First-principles data

crystal, symmetry, functional, states at the Fermi level per eV per atom of its element (Ca 3d), states at the Fermi level per eV per atom of its element (Fe 3d), states at the Fermi level per eV per atom of its element (Sn 5s), states at the Fermi level per eV per atom of its element (Sn 5p)
Ca4FeSn8, Pmm2, r2SCAN, 0.42, 0.98, 0.055, 0.47